With WC, we obtain for Zn3CdIn2P2N8 (space group P1) a hole conductivity effective mass (directional harmonic mean) of 0.964 m0.

Calculations on HgZn2S3 (space group P63mc) with DFT (PBEsol) yield a hole conductivity effective mass (directional harmonic mean) of 0.319 m0, a shear modulus (VRH average) of 25.72 GPa, a Young's modulus E in the Hill approximation of 68.73 GPa, an elastic stiffness coefficient c11 of 99.82 GPa and an elastic stiffness coefficient c12 of 52.04 GPa.

Calculations on Bi2AsP5S12 (space group Pm) with rVV10 yield a hole conductivity effective mass (directional harmonic mean) of 0.843 m0 and a highest Gamma-point phonon wavenumber of the calculated cell of 474.8 1/cm.

With TASK, we obtain for K2Ba2BiSb (space group P-4m2) (1 + 1 superlattice) (remark: doubtful) a hole conductivity effective mass (directional harmonic mean) of 1.464 m0.

Calculations on Ag2HgSiS4 (space group I-42m) with DFT (PBEsol) yield a hole conductivity effective mass (directional harmonic mean) of 0.850 m0, a shear modulus (VRH average) of 18.02 GPa, a Young's modulus E in the Hill approximation of 49.69 GPa, an elastic stiffness coefficient c11 of 83.23 GPa and an elastic stiffness coefficient c12 of 60.53 GPa.

With DFT (PBEsol), we obtain for LiMgGaO3 (space group Imm2) (remark: doubtful) a hole conductivity effective mass (directional harmonic mean) of 1.556 m0.

With optPBE-vdW, we obtain for BaAgAuSe2 (space group Cmme) a hole conductivity effective mass (directional harmonic mean) of 0.321 m0.

Calculations on InAlS3 (space group R3m) with DFT (LDA) yield a hole conductivity effective mass (directional harmonic mean) of 2.018 m0.

With DFT (r2SCAN), we obtain for SrIn2P2 (space group R-3m) a hole conductivity effective mass (directional harmonic mean) of 0.142 m0.

Calculations on Cs2LaAgBr6 (space group Fm-3m) with DFT (r2SCAN) yield a hole conductivity effective mass (directional harmonic mean) of 0.724 m0.

With DFT (PBEsol), we obtain for Na2HgSiS4 (space group I-42m) a hole conductivity effective mass (directional harmonic mean) of 1.268 m0, an elastic stiffness coefficient c11 of 49.77 GPa, an elastic stiffness coefficient c12 of 39.69 GPa, an elastic stiffness coefficient c13 of 29.25 GPa and an elastic stiffness coefficient c33 of 65.14 GPa.

With DFT (PBEsol), we obtain for Zn3Pb3Se5Te (space group P3m1) a hole conductivity effective mass (directional harmonic mean) of 0.451 m0.

With BLYP, we obtain for Al4InNPAs3 (space group Cm) a hole conductivity effective mass (directional harmonic mean) of 0.386 m0.

With DFT (r2SCAN), we obtain for Ga2Se5 (space group I4/m) (remark: doubtful) a hole conductivity effective mass (directional harmonic mean) of 0.655 m0.

With DFT (LDA), we obtain for Mg2CuGaTe4 (space group I-42m) a hole conductivity effective mass (directional harmonic mean) of 0.328 m0.

Calculations on Mg3VO4 (space group P2/c) with mTASK (remark: doubtful) yield a hole conductivity effective mass (directional harmonic mean) of 4.101 m0.

With DFT (r2SCAN), we obtain for SrHfNb2O8 (space group P-3m1) a hole conductivity effective mass (directional harmonic mean) of 3.112 m0.

Calculations on LiCuSe (space group F-43m) with SG4 yield a hole conductivity effective mass (directional harmonic mean) of 0.214 m0, a shear modulus (VRH average) of 33.22 GPa, a Young's modulus E in the Hill approximation of 85.20 GPa, an elastic stiffness coefficient c11 of 98.14 GPa and an elastic stiffness coefficient c12 of 48.81 GPa.

Calculations on In2SnBr2I2 (space group C2/m) with DFT (r2SCAN) (remark: doubtful) yield a hole conductivity effective mass (directional harmonic mean) of 0.771 m0.

Calculations on KLaTl2I6 (space group R3) with DFT (r2SCAN) yield a hole conductivity effective mass (directional harmonic mean) of 1.110 m0.

With BEEF-vdW, we obtain for CsNaMg2P2 (space group P4mm) a hole conductivity effective mass (directional harmonic mean) of 0.750 m0.

With DFT (r2SCAN), we obtain for YGaO3 (space group R3c) a hole conductivity effective mass (directional harmonic mean) of 2.273 m0, a shear modulus (VRH average) of 76.88 GPa, a Young's modulus E in the Hill approximation of 197.5 GPa, a highest Gamma-point phonon wavenumber of the calculated cell of 697.9 1/cm, an excess enthalpy over a mechanical mixture of R-3c Ga2O3 and R-3c Y2O3 of 0.360 meV atom⁻¹ and a VRH Poisson's ratio of 0.285.

With DFT (PBEsol), we obtain for Ag2Zn2AlGaSe6 (space group P1) (remark: doubtful: the gap is so narrow that the bands may be inverted) a hole conductivity effective mass (directional harmonic mean) of 0.819 m0.

With DFT (r2SCAN), we obtain for Lu3InC6N12 (space group R3) (remark: doubtful: two programs disagree under PBEsol) a hole conductivity effective mass (directional harmonic mean) of 1.878 m0.

Calculations on Mg5ZnSSe2Te3 (space group Pm) with DFT (PBEsol) yield a hole conductivity effective mass (directional harmonic mean) of 0.669 m0, a shear modulus (VRH average) of 14.48 GPa, a Young's modulus E in the Hill approximation of 39.08 GPa, a highest Gamma-point phonon wavenumber of the calculated cell of 317.5 1/cm, an excess enthalpy over a mechanical mixture of Pm Zn6SSe2Te3 and Pm Mg6SSe2Te3 of 18.46 meV atom⁻¹ and a VRH Poisson's ratio of 0.349.

With DFT (r2SCAN), we obtain for SrSb2SnO6 (space group R3) (remark: doubtful) a hole conductivity effective mass (directional harmonic mean) of 4.024 m0, a shear modulus (VRH average) of 22.02 GPa, a Young's modulus E in the Hill approximation of 58.96 GPa, an elastic stiffness coefficient c11 of 116.6 GPa, an elastic stiffness coefficient c12 of 66.97 GPa and an elastic stiffness coefficient c13 of 36.15 GPa.

Calculations on SnHfO3 (space group P21/m) with TPSS yield a hole conductivity effective mass (directional harmonic mean) of 1.098 m0.

Calculations on BaAlGaB2O7 (space group R3) with r2SCAN+D3(BJ) (remark: doubtful) yield a hole conductivity effective mass (directional harmonic mean) of 5.682 m0.

Calculations on AgHg2InSe2S2 (space group Cm) with HISS+SOC yield a hole conductivity effective mass (directional harmonic mean) of 0.273 m0 and an excess enthalpy over a mechanical mixture of Cm AgHg2InS4 and Cm AgHg2InSe4 of 14.21 meV atom⁻¹.

Calculations on Sc2SiGeSe6 (space group R3) with LDA+SOC yield a hole conductivity effective mass (directional harmonic mean) of 0.416 m0.

Calculations on Hf2N2S (space group P63/mmc) with DFT (LDA) yield a hole conductivity effective mass (directional harmonic mean) of 0.424 m0.

Calculations on Ga5NPAs3 (space group Cm) with hybrid DFT (HSE06) yield a hole conductivity effective mass (directional harmonic mean) of 0.146 m0.